wurtzite aluminum nitride (space group P63mc, No. 186), Cd at the Al position (Cd_Al), charge +1, spin 1, about C1 symmetry, nucleus: Al with 4 N at 1.87 to 1.89 Å, 1.89 Å from the atom with the most spin, the lower in isotropic coupling's size of 2 such | PBEsol on HSE06 geometries (remark: the isotropic part lacks core polarization) | isotropic ²⁷Al hyperfine coupling a: -7.93 MHz | axial ²⁷Al hyperfine coupling b (A∥ = a + 2b): 0.20 MHz
alpha-alumina (space group R-3c, No. 167), pair made of Ga at the Al position and an O monovacancy (Ga_Al–V_O), charge -1, spin 1/2, about C1 symmetry, nucleus: Al with 5 O at 1.79 to 2.09 Å, 2.51 Å from the atom with the most spin | r²SCAN on HSE06 geometries (remark: the isotropic part lacks core polarization) | isotropic ²⁷Al hyperfine coupling a: 284 MHz | axial ²⁷Al hyperfine coupling b (A∥ = a + 2b): 15.1 MHz